A substitutional Pt impurity at the Zr site (Pt_Zr) in monoclinic zirconium(IV) oxide (P21/c) (charge +2, spin 1, about C1 symmetry, nucleus: Zr with 7 O at 2.06 to 2.26 Å, 4.33 Å from the atom with the most spin) was studied in HSE06 (remark: hardly checked against measurements for such a metal; a lower, rearranged state exists; the isotropic part is numerically unsure by about 3 MHz; the isotropic part lacks core polarization), where its isotropic ⁹¹Zr hyperfine coupling a equals -5.49 MHz. Within HSE06, N on O's site next to Si on Hf's site in HfZrO4 (Pc) (polar orthorhombic phase, Hf and Zr in alternate (001) planes, charge +2, spin 1/2, on the O site with 2 Hf and 2 Zr at a mean 2.19 Å, about C1 symmetry, nucleus: Zr with 6 O at 2.00 to 2.17 Å and 1 N at 2.39 Å, 2.39 Å from the atom with the most spin) (remark: the isotropic part is numerically unsure by about 3 MHz; the isotropic part lacks core polarization) is found to have an isotropic ⁹¹Zr hyperfine coupling a of 4.80 MHz. A complex of a substitutional Zr impurity at the Al site and a substitutional Zr impurity at the Al site (Zr_Al–Zr_Al) in α-aluminum(III) oxide (charge -1, spin 1/2, about Ci symmetry, nucleus: Zr with 6 O at 2.07 to 2.23 Å, part of the defect and with the most spin, mean of 2 alike) was studied in HSE06 (remark: hardly checked against measurements for such a metal; much of the isotropic part may be the PAW potential's error; the isotropic part is numerically unsure by about 3 MHz; the orbital term is left out, and may be large; the isotropic part lacks core polarization), where its isotropic ⁹¹Zr hyperfine coupling a equals 26.0 MHz. Within r2SCAN on HSE06 geometries, Zr on Y's site next to a vacancy of Y in cubic Y2O3 (Ia-3) (charge -1, spin 1/2, on the Y site with 6 O at a mean 2.28 Å and the Y site with 6 O at a mean 2.28 Å, about C1 symmetry, nucleus: Zr with 6 O at 1.98 to 2.28 Å, part of the defect, 5.71 Å from the atom with the most spin) (remark: this charge is never the stable one; the isotropic part is numerically unsure by about 3 MHz; the isotropic part lacks core polarization; in a test radical the isotropic part was over 25% off the all-electron value) is found to have an isotropic ⁹¹Zr hyperfine coupling a of -0.52 MHz.